Calculated properties

crystal & space group & functional & remark & energy difference ΔE with respect to the Cm phase [meV atom⁻¹] \\
\hline
ordered In$_{0.5}$Ga$_{0.5}$Se & P4/ncc & DFT (LDA) & doubtful: it includes the strain energy of another functional's geometry & 13.37 \\
CSi & P6$_3$/mmc & MACE-MPA-0 (machine-learned potential) & - & 228.1 \\
stishovite (O$_2$Si) & P4$_2$/mnm & BKS (force field) & doubtful & -215.5 \\
NbO$_4$V & Cmmm & PET-OMat-S (machine-learned potential) & - & -30.84 \\
kawazulite (Bi$_2$SeTe$_2$) & - & DFT (LDA) & doubtful: it includes the strain energy of another functional's geometry & -110.7 \\
wurtzite CGe & - & GFN1-xTB (tight binding) & - & -154.0 \\
BAlN2 & P3m1 & DFT-PBEsol & - & 41.96 \\
Ag$_3$In & P$\bar{6}$m2 & DFT (LDA) & doubtful: it includes the strain energy of another functional's geometry & 36.96 \\
ordered Mg$_{0.5}$Zn$_{0.5}$O & R$\bar{3}$m & DFT-r2SCAN & - & -1.74 \\
zinc-blende Si$_{0.5}$Sn$_{0.5}$ & - & GFN1-xTB (tight binding) & - & 179.4 \\
2H-Si$_{0.5}$Ge$_{0.5}$ & - & DFT-PBEsol & - & 10.37 \\
ordered Ga$_{0.5}$Al$_{0.5}$ & Pm$\bar{3}$m & rSCAN & doubtful: it includes the strain energy of another functional's geometry & 76.66 \\
MgO$_{10}$Sr$_4$Ti$_3$ & I4/mmm & MACE-MPA-0 (machine-learned potential) & - & 111.5 \\
O$_5$Ta$_2$ & Pmmn & MACE-MPA-0 (machine-learned potential) & doubtful & -71.23 \\